At the r²SCAN level, a Ga atom (bonded to 4 O; 3.65 Å from the defect) at an O vacancy (charge 0; the missing O was bonded to 2 In, 1 Ga and 1 Zn; nearest metals In at 1.7 Å, Ga at 1.8 Å, Zn at 2.2 Å, In at 2.4 Å and In at 3.4 Å) in amorphous phase of In-Ga-Zn-O with 3:2:1 cation stoichiometry (remark: not checked against measurements; a learned potential made the glass; with the core hole its sign may differ) shows an initial-state Ga 1s binding-energy shift (relative to its element's mean in the defect-free film) of 0.27 eV and an initial-state Ga 1s binding-energy shift (relative to the same atom without the defect) of 0.21 eV. According to RPBE on r2SCAN geometries, Ru diffusion by exchange with a vacancy in Al3Ni2 (P-3m1) (substitutional on the Al site, paired with an Al vacancy, chemical potentials limited by the elemental phases or spontaneous vacancy formation, competing compounds neglected) (remark: the same calculation in r2SCAN missed its lab check; diffusion in real samples may be far faster) has an activation energy of diffusion with equilibrium vacancies (Ni-rich) of 2.72 eV and an activation energy of diffusion with equilibrium vacancies (Al-rich) of 3.72 eV. At the r2SCAN+rVV10 level, the band of the rock of CH3 bonded to Al (the lower in wavenumber of 2 such; 2 modes per cell) at the reacting site after the step Si-H* + AlMe3 → Si-AlMe2* + CH4 on H-saturated Si(100)-2×1 (two H per dimer, one on each Si) (simulation cell of 1.2 nm²) (remark: the product may have lower forms) shows a harmonic wavenumber (intensity-weighted mean) of 639 cm-1 and a harmonic wavenumber with D in place of H of 503 cm-1. According to rev-vdW-DF2, an individual Zr atom on an uncovered TiC(100) substrate (remark: the same calculation in r2SCAN+rVV10 missed its lab check on metal adatoms) has an adsorption energy from the free atom (negative if bound) of -4.989 eV.